Crystal & Symmetry & System & Theory & Result \\
\hline
CaPdPtGe2 & Cmme & In_Ge center (5-fold site), site fraction 1/12 & GGA-PBEsol & D(E) averaged from about 0.4 eV below to about 0.4 eV above E_F 0.471 states/eV per atom \\
Li2AgI3 & Cmc21 & - & optB88-vdW & orientationally averaged effective hole mass (harmonic average) 0.992 m0; G_VRH 3.58 GPa; Hill-averaged Young's modulus 10.09 GPa; highest Γ-point phonon frequency of the simulation cell 318.9 cm-1; alloy formation enthalpy from the P63mc parent compounds AgI and LiI 0.622 meV per atom; ν_H 0.408 \\